RuIrSb5Te (space group C2/m) (temperature: 300, grain: 50) was studied in Boltzmann equation in PET-MAD, on a structure that the potential relaxed and DFT didn't, where its average phonon broadening relative to mode frequency at 300 K from the BTE with a machine-learning force field equals 0.35 %, its fractional contribution of the wave-like channel to κ$_{ph}$ at T = 300 K from the BTE using a machine-learning potential (MLP) equals 0.72 %, its MLIP-BTE ratio of four-phonon to total scattering for heat-conducting modes at T = 300 K equals 3.3 % and its cutoff MFP giving half of the total lattice thermal conductivity at 300 K by the BTE with a machine-learned force field equals 204.8 nm.

Within Boltzmann equation in PET-MAD, on a structure that the potential relaxed and DFT didn't, Li$_{3}$HTe (space group Pm$\bar{3}$m) (temperature: 300) is found to have an average phonon broadening relative to mode frequency at 300 K from the BTE with a machine-learning force field of 11.60 %.

Li$_{3}$HSe (space group Pm$\bar{3}$m) (temperature: 300, grain: 20) was studied in Boltzmann equation in PET-MAD, on a structure that the potential relaxed and DFT didn't, where its average phonon broadening relative to mode frequency at 300 K from the BTE with a machine-learning force field equals 14.68 %.

TiBa$_{6}$O$_{8}$ (space group I4/mmm) (temperature: 300) was studied in Boltzmann equation in PET-MAD, on a structure that the potential relaxed and DFT didn't, where its average phonon broadening relative to mode frequency at 300 K from the BTE with a machine-learning force field equals 9.51 %.

CrF$_{2}$ (chromium(II) fluoride) (space group P2$_{1}$/c) (temperature: 300) was studied in Boltzmann equation in PET-OMat, on a structure that the potential relaxed and DFT didn't, where its average phonon broadening relative to mode frequency at 300 K from the BTE with a machine-learning force field equals 3.11 %, its fractional contribution of the wave-like channel to κ$_{ph}$ at T = 300 K from the BTE using a machine-learning potential (MLP) equals 5.25 %, its MLIP-BTE ratio of four-phonon to total scattering for heat-conducting modes at T = 300 K equals 11.9 % and its cutoff MFP giving half of the total lattice thermal conductivity at 300 K by the BTE with a machine-learned force field equals 9.2 nm.

Within Boltzmann equation in PET-OMat, on a structure that the potential relaxed and DFT didn't, MnTl$_{3}$O$_{4}$ (space group P6$_{3}$) (temperature: 300) is found to have an average phonon broadening relative to mode frequency at 300 K from the BTE with a machine-learning force field of 9.02 %.

AuLi$_{2}$P (space group F$\bar{4}$3m) (temperature: 300) was studied in Boltzmann equation in PET-MAD, on a structure that the potential relaxed and DFT didn't, where its average phonon broadening relative to mode frequency at 300 K from the BTE with a machine-learning force field equals 24.16 %.

Within Boltzmann equation in PET-MAD, on a structure that the potential relaxed and DFT didn't, Cd$_{3}$Hg$_{2}$Cu$_{2}$Cs$_{4}$S$_{8}$ (space group C2) (temperature: 300) is found to have an average phonon broadening relative to mode frequency at 300 K from the BTE with a machine-learning force field of 8.22 %.

CuMoO$_{4}$ (copper molybdate) (space group P2$_{1}$/c) (temperature: 300) was studied in Boltzmann equation in PET-MAD, on a structure that the potential relaxed and DFT didn't, where its average phonon broadening relative to mode frequency at 300 K from the BTE with a machine-learning force field equals 10.12 %.

Tl3Sc3Te2Se4 (space group C2/m) (temperature: 300) was studied in Boltzmann equation in PET-MAD, on a structure that the potential relaxed and DFT didn't, where its average phonon broadening relative to mode frequency at 300 K from the BTE with a machine-learning force field equals 8.00 %.

ScNaCs$_{2}$Br$_{6}$ (space group Fm$\bar{3}$m) (temperature: 300) was studied in Boltzmann equation in PET-MAD, on a structure that the potential relaxed and DFT didn't, where its average phonon broadening relative to mode frequency at 300 K from the BTE with a machine-learning force field equals 15.80 %.

Within Boltzmann equation in PET-MAD, on a structure that the potential relaxed and DFT didn't, InTl$_{3}$Se$_{3}$ (space group P$\bar{1}$) (temperature: 300) is found to have an average phonon broadening relative to mode frequency at 300 K from the BTE with a machine-learning force field of 12.60 %.

Within Boltzmann equation in PET-MAD, on a structure that the potential relaxed and DFT didn't, MoGe$_{2}$ (molybdenum digermanide) (space group P6$_{2}$22) (temperature: 300) is found to have an average phonon broadening relative to mode frequency at 300 K from the BTE with a machine-learning force field of 0.97 %, a fractional contribution of the wave-like channel to κ$_{ph}$ at T = 300 K from the BTE using a machine-learning potential (MLP) of 5.19 %, a MLIP-BTE ratio of four-phonon to total scattering for heat-conducting modes at T = 300 K of 7.7 % and a cutoff MFP giving half of the total lattice thermal conductivity at 300 K by the BTE with a machine-learned force field of 19.3 nm.

Within Boltzmann equation in PET-MAD, on a structure that the potential relaxed and DFT didn't, Tl$_{3}$TaSe$_{4}$ (thallium tantalum selenide) (space group I$\bar{4}$3m) (temperature: 300) is found to have an average phonon broadening relative to mode frequency at 300 K from the BTE with a machine-learning force field of 12.22 %.

Cs$_{3}$Se$_{2}$S (space group P$\bar{6}$2m) (temperature: 300) was studied in Boltzmann equation in PET-MAD, on a structure that the potential relaxed and DFT didn't, where its average phonon broadening relative to mode frequency at 300 K from the BTE with a machine-learning force field equals 7.80 %.

Within Boltzmann equation in PET-MAD, on a structure that the potential relaxed and DFT didn't, Mg$_{2}$Ag$_{2}$Te$_{3}$ (space group P6$_{3}$/mmc) (temperature: 300) is found to have an average phonon broadening relative to mode frequency at 300 K from the BTE with a machine-learning force field of 12.38 %.

Within Boltzmann equation in PET-OMat, on a structure that the potential relaxed and DFT didn't, VGaO$_{3}$ (space group P$\bar{1}$) (temperature: 300) is found to have an average phonon broadening relative to mode frequency at 300 K from the BTE with a machine-learning force field of 1.06 %, a fractional contribution of the wave-like channel to κ$_{ph}$ at T = 300 K from the BTE using a machine-learning potential (MLP) of 1.29 %, a MLIP-BTE ratio of four-phonon to total scattering for heat-conducting modes at T = 300 K of 4.6 % and a cutoff MFP giving half of the total lattice thermal conductivity at 300 K by the BTE with a machine-learned force field of 47.1 nm.

Within Boltzmann equation in PET-MAD, on a structure that the potential relaxed and DFT didn't, Zn$_{3}$As$_{2}$ (zinc arsenide) (space group P$\bar{1}$) (temperature: 300) is found to have an average phonon broadening relative to mode frequency at 300 K from the BTE with a machine-learning force field of 23.88 %.

Within Boltzmann equation in PET-MAD, on a structure that the potential relaxed and DFT didn't, VNa$_{3}$OS$_{3}$ (space group Pnma) (temperature: 300) is found to have an average phonon broadening relative to mode frequency at 300 K from the BTE with a machine-learning force field of 7.47 %, a fractional contribution of the wave-like channel to κ$_{ph}$ at T = 300 K from the BTE using a machine-learning potential (MLP) of 27.59 %, a MLIP-BTE ratio of four-phonon to total scattering for heat-conducting modes at T = 300 K of 23.6 % and a cutoff MFP giving half of the total lattice thermal conductivity at 300 K by the BTE with a machine-learned force field of 7.8 nm.

CuReO$_{4}$ (copper(I) perrhenate) (space group P3$_{1}$21) (temperature: 300) was studied in Boltzmann equation in PET-MAD, on a structure that the potential relaxed and DFT didn't, where its average phonon broadening relative to mode frequency at 300 K from the BTE with a machine-learning force field equals 40.81 %.

Within Boltzmann equation in PET-OMat, on a structure that the potential relaxed and DFT didn't, V$_{3}$Mn$_{3}$Mg$_{7}$O$_{13}$ (space group R3) (temperature: 300) is found to have an average phonon broadening relative to mode frequency at 300 K from the BTE with a machine-learning force field of 1.51 %, a MLIP-BTE ratio of four-phonon to total scattering for heat-conducting modes at T = 300 K of 4.3 % and a cutoff MFP giving half of the total lattice thermal conductivity at 300 K by the BTE with a machine-learned force field of 43.2 nm.

NiCr2O7 (space group P21) (temperature: 300) was studied in Boltzmann equation in PET-OMat, on a structure that the potential relaxed and DFT didn't, where its average phonon broadening relative to mode frequency at 300 K from the BTE with a machine-learning force field equals 5.13 %, its fractional contribution of the wave-like channel to κ$_{ph}$ at T = 300 K from the BTE using a machine-learning potential (MLP) equals 30.95 %, its MLIP-BTE ratio of four-phonon to total scattering for heat-conducting modes at T = 300 K equals 34.0 % and its cutoff MFP giving half of the total lattice thermal conductivity at 300 K by the BTE with a machine-learned force field equals 7.5 nm.

Within Boltzmann equation in PET-MAD, on a structure that the potential relaxed and DFT didn't, K2ZnV2O7 (space group P42/mnm, No. 136) (temperature: 300) is found to have an average phonon broadening relative to mode frequency at 300 K from the BTE with a machine-learning force field of 11.82 %.

Within Boltzmann equation in PET-OMat, on a structure that the potential relaxed and DFT didn't, Mn2AlHfSiN5 (space group P21) (temperature: 300, grain: 20) is found to have an average phonon broadening relative to mode frequency at 300 K from the BTE with a machine-learning force field of 0.93 %, a fractional contribution of the wave-like channel to κ$_{ph}$ at T = 300 K from the BTE using a machine-learning potential (MLP) of 1.20 %, a MLIP-BTE ratio of four-phonon to total scattering for heat-conducting modes at T = 300 K of 5.2 % and a cutoff MFP giving half of the total lattice thermal conductivity at 300 K by the BTE with a machine-learned force field of 115.4 nm.

Zn13Sb4As6 (space group P1) (temperature: 300) was studied in Boltzmann equation in PET-MAD, on a structure that the potential relaxed and DFT didn't, where its average phonon broadening relative to mode frequency at 300 K from the BTE with a machine-learning force field equals 10.92 %.

Within Boltzmann equation in PET-MAD, on a structure that the potential relaxed and DFT didn't, CsBO$_{2}$ (cesium metaborate) (space group R$\bar{3}$c) (temperature: 300) is found to have an average phonon broadening relative to mode frequency at 300 K from the BTE with a machine-learning force field of 13.10 %.

GaBaON (space group Pbca) (temperature: 300) was studied in Boltzmann equation in PET-MAD, on a structure that the potential relaxed and DFT didn't, where its average phonon broadening relative to mode frequency at 300 K from the BTE with a machine-learning force field equals 10.07 %.

WRbCsO$_{2}$F$_{4}$ (space group Cm) (temperature: 300) was studied in Boltzmann equation in PET-MAD, on a structure that the potential relaxed and DFT didn't, where its average phonon broadening relative to mode frequency at 300 K from the BTE with a machine-learning force field equals 9.30 %.

Within Boltzmann equation in PET-MAD, on a structure that the potential relaxed and DFT didn't, LiNaF$_{2}$ (space group R3m) (temperature: 300) is found to have an average phonon broadening relative to mode frequency at 300 K from the BTE with a machine-learning force field of 8.83 %.

Within Boltzmann equation in PET-MAD, on a structure that the potential relaxed and DFT didn't, tetragonal thallium indium ditelluride (space group I4/mcm) (temperature: 300) is found to have an average phonon broadening relative to mode frequency at 300 K from the BTE with a machine-learning force field of 14.15 %.

Within Boltzmann equation in PET-OMat, on a structure that the potential relaxed and DFT didn't, Ni$_{8}$Mg$_{5}$O$_{13}$ (space group P3) (temperature: 300) is found to have an average phonon broadening relative to mode frequency at 300 K from the BTE with a machine-learning force field of 1.48 %, a MLIP-BTE ratio of four-phonon to total scattering for heat-conducting modes at T = 300 K of 4.2 % and a cutoff MFP giving half of the total lattice thermal conductivity at 300 K by the BTE with a machine-learned force field of 78.3 nm.

Within Boltzmann equation in PET-OMat, on a structure that the potential relaxed and DFT didn't, PdCuO$_{2}$ (space group Pmna) (temperature: 300) is found to have an average phonon broadening relative to mode frequency at 300 K from the BTE with a machine-learning force field of 0.90 %, a fractional contribution of the wave-like channel to κ$_{ph}$ at T = 300 K from the BTE using a machine-learning potential (MLP) of 0.00 %, a MLIP-BTE ratio of four-phonon to total scattering for heat-conducting modes at T = 300 K of 10.0 % and a cutoff MFP giving half of the total lattice thermal conductivity at 300 K by the BTE with a machine-learned force field of 114.4 nm.